Simulation summary

According to scalar-relativistic ωB97M-V, a pair of neutral Na and Mo atoms in vacuum (lowest-energy state found, with respect to the isolated atoms) (remark: not checked against measurements) has an interaction potential at an internuclear distance of 1.8 Å of 3.975 eV, an interaction potential at an internuclear distance of 2 Å of 1.667 eV, an interaction potential at an internuclear distance of 2.2 Å of 0.406 eV, an interaction potential at an internuclear distance of 2.4 Å of -0.294 eV and an interaction potential at an internuclear distance of 2.6 Å of -0.655 eV.